DFT results

URh2Ge2 in P4/nmm, (100) surface, 6.2 Å film by r²SCAN+SOC (remark: not the ground state) => net spin moment 0.6 μB/atom
tetragonal CrRh3 intermetallic in I4/mmm, (100) facet, 5.6 Å thick layer by DFT-r2SCAN (remark: doubtful) => net spin moment 0.5 μB/atom
cubic VMo intermetallic in Fd-3m, (001) facet, 10.6 Å thick layer by LDA+SOC (remark: doubtful) => net spin moment 0.3 μB/atom
trigonal cesium sodium iron hydride Cs2NaFeH6(11-20) slab in P-3m1, 9.2 Å thick layer by DFT-PBEsol => net spin moment 0.1 μB/atom
tetragonal strontium manganese germanide SrMnGe(100) slab in P4/nmm, 9.9 Å thick layer by HSE12 => net spin moment 1.3 μB/atom
Co2NiAg in I4/mmm, (100) surface, 5.4 Å film by DFT-r2SCAN => net spin moment 1.2 μB/atom
monoclinic hafnium tantalum chromium nitride HfTaCrN3 in C2/m by DFT-HSE06 => net spin moment 0.5 μB/atom
tetragonal tantalum niobium chromium nitride Ta2Nb2CrN5(110) slab in I4mm, 4.3 Å thick layer by DFT-PBEsol (remark: not the ground state) => net spin moment 0.1 μB/atom